DFT results

## HfO2 [Pca21], Al on Hf's site next to Al on Hf's site, charge -1, spin 1/2, about C1 symmetry, nucleus: Hf with 7 O at 2.03 to 2.30 Å, 2.2 Å from the atom with the most spin
r²SCAN on HSE06 geometries results
remark: this charge is never the stable one; the electron may be partly the host's own; the isotropic part lacks core polarization
A_iso(¹⁷⁷Hf): -11.4 MHz
dipolar ¹⁷⁷Hf hyperfine coupling constant T (A∥ = a_iso + 2T): -0.36 MHz

## HfSiO4 [I41/amd], B_Si-N_O pair, charge +3, spin 1/2, about C1 symmetry, nucleus: Hf with 8 O at 2.00 to 2.43 Å, 3.32 Å from the atom with the most spin
DD-PBE0 on HSE06 geometries results
remark: the isotropic part lacks core polarization
A_iso(¹⁷⁷Hf): 19.5 MHz
dipolar ¹⁷⁷Hf hyperfine coupling constant T (A∥ = a_iso + 2T): 2.69 MHz

## HfZrO4 [Pc], Al_Hf-F_O pair, polar orthorhombic phase, Hf and Zr in alternate (001) planes, charge -1, spin 1/2, on the O site with 2 Hf and 1 Zr at a mean 2.11 Å, about C1 symmetry, nucleus: Hf with 7 O at 2.06 to 2.33 Å, 3.26 Å from the atom with the most spin
DFT-HSE06 results
remark: hardly checked against measurements for such a metal; the isotropic part lacks core polarization
A_iso(¹⁷⁷Hf): -9.84 MHz
dipolar ¹⁷⁷Hf hyperfine coupling constant T (A∥ = a_iso + 2T): 2.07 MHz